DFT results

r2SCAN meta-GGA run on non-crystalline In-Zn oxide of metal composition In:Zn = 1:5, Zn atom (bonded to 3 O; to 5 O without the defect; 3.19 Å from the defect) at an O vacancy holding one H (charge +1; as H on metal; the missing O was bonded to 1 In and 3 Zn; nearest metals In at 2.0 Å, Zn at 2.1 Å, Zn at 2.3 Å, Zn at 3.1 Å and Zn at 3.2 Å) (remark: not checked against measurements; a learned potential made the glass; without the cell's charged background, about 0.2 eV higher per unit of positive charge; with the core hole its sign may differ) finished: initial-state Zn 1s core-level shift (CLS) from the mean Zn binding energy in the defect-free film = 0.86 eV, initial-state ΔBE(Zn 1s) vs. the same atom without the defect = 0.89 eV
r2SCAN meta-GGA run on diamond cubic Si in Fd-3m, S on Si's site next to Te on Si's site, in its lowest form at each charge finished: relaxation volume at charge +1, Fermi level at the top of the valence band = 12.4 Å³, defect relaxation volume in charge state +1 at E_F = E_CBM = 9.6 Å³, change in formation energy per unit tensile biaxial strain in the (001) plane for charge state +1 with the Fermi level at the valence band maximum = -95 meV/%, rate of change of the formation energy with uniaxial-stress tensile strain along [110], q = +1, Fermi energy at the valence band edge, lowest value over orientations = -77 meV/%, max. dE_f/dε over orientations (uniaxial stress ∥ [110], tensile ε > 0, q = +1, E_F = E_VBM) = -11 meV/%